compound & system & theory & remark & result \\
\hline
SiH$_3$Cl on Ni/Si-terminated NiSi(111) in the presence of preadsorbed chlorine (6.9 × 10¹⁴ atoms/cm²) & 1.16 nm² cell & RPBE//rev-vdW-DF2 & the same calculation in rev-vdW-DF2 missed its lab check on clean surfaces & chemisorption or physisorption energy (negative if bound) 0.18 eV; ΔE$_{ads}$ relative to the clean surface (positive = weaker adsorption) 0.00 eV \\
O$_2$ coadsorbed with acac on Ir(211) (acac preadsorbed at 1.6 nm⁻²) & 1.82 nm² cell, acac: acetylacetonate & r2SCAN+rVV10//rev-vdW-DF2 & the same calculation in rev-vdW-DF2 missed its lab check on clean surfaces; an adsorbed state may be short-lived; only a state on top of the layer, and a chemisorbed one may have been missed; the layer has a lower arrangement that the search missed; the search may have missed a lower arrangement of the layer & chemisorption or physisorption energy (negative if bound) -0.08 eV \\